First-principles data

According to GGA-PBE, Ba2 O6 Ti1 Zr1 (space group P4/mmm, tetragonal) (+1% uniaxial strain parallel to [110]) has a mean transverse strain of -0.230 %.
At the r²SCAN level, ordered W0.8Mo0.2N (space group P-6m2, hexagonal) (-1% uniaxial strain parallel to [0001]) shows a mean transverse strain of 0.324 %.
According to GGA-PBEsol, Al1 As3 In2 (space group P3m1, trigonal) (-3.6% uniaxial strain parallel to [11-20]) has a mean transverse strain of 0.993 %.
At the GGA-PBE level, Fe1 Li2 Mn1 O4 (space group I-4m2, tetragonal) (+1% uniaxial strain parallel to [110]) shows a mean transverse strain of -0.214 %.
According to GGA-PBEsol, ordered RuGe0.25Si0.75 (space group R3, rhombohedral) (+1.5% uniaxial strain parallel to [0001]) has a mean transverse strain of -0.358 %.
According to GGA-PBEsol, Hf2NbO6 (space group P-3m1) (+1.5% uniaxial strain along [1-100]) has a mean transverse strain of -0.569 %.
At the PBE+D3(BJ) level, Mo2 O11 Ta2 (space group R-3m, rhombohedral) (+1.5% uniaxial strain parallel to [11-20]) shows a mean transverse strain of -0.672 %.
At the GGA-PBEsol level, lithium zinc niobate (LiZnNbO4) (space group P4_122, tetragonal) (+1.6% uniaxial strain parallel to [001]) shows a mean transverse strain of -0.560 %.
At the PBE+D3(BJ) level, In1 Sb1 Te3 (space group R3m, rhombohedral) (-1% uniaxial strain parallel to [11-20]) shows a mean transverse strain of 0.345 %.
According to r²SCAN, B4 Rh5 (space group P6_3/mmc, hexagonal) (-0.5% uniaxial strain parallel to [11-20]) has a mean transverse strain of 0.208 %.
According to GGA-PBE, Cd1 Li2 S4 Si1 (space group I-4, tetragonal) (-2% uniaxial strain parallel to [001]) has a mean transverse strain of 0.839 %.
According to GGA-PBE, Co1 Fe1 Pt1 Ti1 (space group P4mm, tetragonal) (+1% uniaxial strain parallel to [110]) has a mean transverse strain of -0.237 %.
According to GGA-PBE, TiMoCN (space group P3m1) (+0.5% uniaxial strain along [0001]) has a mean transverse strain of -0.189 %.
According to PBE+D3(BJ), MgBrI (space group P3m1) (-0.8% uniaxial strain along [11-20]) has a mean transverse strain of 0.189 %.
According to GGA-PBE, ordered ZnS0.6Se0.4 (space group R3m, rhombohedral) (+2% uniaxial strain parallel to [1-100]) has a mean transverse strain of -0.556 %.
According to GGA-PBEsol, ordered Ga0.75Al0.25N (space group P3m1, trigonal) (-1.6% uniaxial strain parallel to [0001]) has a mean transverse strain of 0.332 %.
At the GGA-PBE level, C2 Hg1 Ti2 (space group P4mm, tetragonal) (-1.5% uniaxial strain parallel to [110]) shows a mean transverse strain of 0.298 %.
At the PBE+D3(BJ) level, S4 Se2 V3 (space group P-3m1, trigonal) (+1.5% uniaxial strain parallel to [11-20]) shows a mean transverse strain of -0.304 %.
At the r²SCAN level, HfTiNb2C2N2 (space group P3m1) (+1% uniaxial strain along [11-20]) shows a mean transverse strain of -0.209 %.
At the GGA-PBE level, C1 Hf4 N4 Ti1 (space group R3m, rhombohedral) (+1.5% uniaxial strain parallel to [11-20]) shows a mean transverse strain of -0.376 %.
According to PBE+D3(BJ), WS2 (space group P63/mmc) (+1.5% uniaxial strain along [1-100]) has a mean transverse strain of -0.245 %.
At the GGA-PBEsol level, HfTaSi2 (space group R-3m) (+2% uniaxial strain along [11-20]) shows a mean transverse strain of -0.790 %.
At the GGA-PBE level, Co2NiSi6 (space group I4/mmm) (-2% uniaxial strain along [110]) shows a mean transverse strain of 0.766 %.
According to GGA-PBE, LiNbO3-type lithium tantalate (+0.75% uniaxial strain parallel to [11-20]) has a mean transverse strain of -0.143 %.
According to PBE+D3(BJ), Pt1 Se6 Sn2 (space group P-3m1, trigonal) (+2.4% uniaxial strain parallel to [11-20]) has a mean transverse strain of -1.049 %.
According to r²SCAN, ZrMoCN (space group P3m1) (-1.5% uniaxial strain along [0001]) has a mean transverse strain of 0.889 %.
According to rev-vdW-DF2, Be1 Pb1 S1 Te1 (space group R3m, rhombohedral) (-2.4% uniaxial strain parallel to [11-20]) has a mean transverse strain of 1.064 %.
According to GGA-PBEsol, As2 In7 P5 (space group R3m, rhombohedral) (-2.4% uniaxial strain parallel to [0001]) has a mean transverse strain of 0.596 %.
According to GGA-PBE, La3 N3 O4 Ti2 (space group I-4m2, tetragonal) (+1% uniaxial strain parallel to [110]) has a mean transverse strain of -0.275 %.
According to r²SCAN, PdSe (space group P63/mmc) (+2% uniaxial strain along [0001]) has a mean transverse strain of -0.775 %.
At the GGA-PBE level, Ca1 Cu1 Mg1 S3 (space group P-6, hexagonal) (+3% uniaxial strain parallel to [0001]) shows a mean transverse strain of -0.430 %.
According to GGA-PBE, AgScSe2 (space group I41/amd) (-1% uniaxial strain along [110]) has a mean transverse strain of 0.503 %.